B27 SiTi(001) surface, 5.0 Å thin film by GGA-PBE -> specific surface energy 2.37 J m⁻²
O2Ti(B), (110) face, 3.6 Å thin film by GGA-PBEsol -> specific surface energy 0.59 J m⁻² [experimental value: TiO2 (rutile, P42/mnm): mean surface energy = 2.2 J/m² (calorimetry)]
MgO3Zn2(010) surface in Imm2, 4.8 Å thin film by MACE-MPA-0 (machine-learned potential) -> specific surface energy 0.99 J m⁻²
ZrTi2C3 in P-3m1, (10-10) surface, 11.0 Å film by GGA-PBE -> specific surface energy 3.80 J m⁻²
CN3Ta2W2(100) surface in Imm2, 4.4 Å thin film by GGA-PBEsol -> specific surface energy 3.38 J m⁻²
hcp Cu(0001) surface in P63/mmc, 16.5 Å thin film by WC (remark: doubtful: it includes the strain energy of another functional's geometry) -> specific surface energy 1.56 J m⁻² [experimental value: Cu (Fm-3m): mean surface energy = 1.78 J/m²]
Fe3Ni2 in C2/m, (100) surface, 17.4 Å film by PET-OMat-S (machine-learned potential) -> specific surface energy 2.18 J m⁻²
rock-salt CaS(001) surface, 11.3 Å thin film by GGA-PBE (remark: doubtful: it includes the strain energy of another functional's geometry) -> specific surface energy 0.40 J m⁻²
karrooite (MgTi2O5) in Cmcm, (001) surface, 5.0 Å film by GGA-PBEsol -> specific surface energy 1.36 J m⁻²
CoMo2S4(100) surface in C2/m, 11.3 Å thin film by PET-OMat-S (machine-learned potential) -> specific surface energy 2.30 J m⁻²
AsGa3Sb2(11-20) surface in P3m1, 6.4 Å thin film by GGA-PBEsol (remark: doubtful: it includes the strain energy of another functional's geometry) -> specific surface energy 0.61 J m⁻²
ordered YSc0.5In0.5N2(110) surface in P4mm, 9.5 Å thin film by SCAN (remark: doubtful: it includes the strain energy of another functional's geometry) -> specific surface energy 1.01 J m⁻²
TiTaC2 in P4/mmm, (110) surface, 6.6 Å film by optB88-vdW (remark: doubtful: it includes the strain energy of another functional's geometry) -> specific surface energy 1.87 J m⁻²
AlSb2Sc(11-20) surface in R3m, 6.7 Å thin film by PET-OMAD-S (machine-learned potential) (remark: doubtful: the cell's symmetry or starting geometry may have kept it from a lower structure) -> specific surface energy 0.61 J m⁻²
GeSiW(110) surface in I4mm, 11.6 Å thin film by GGA-PBEsol (remark: doubtful: it includes the strain energy of another functional's geometry) -> specific surface energy 2.26 J m⁻²
Bi2Se3(100) surface in Pnma, 11.6 Å thin film by DFT-LDA -> specific surface energy 0.23 J m⁻²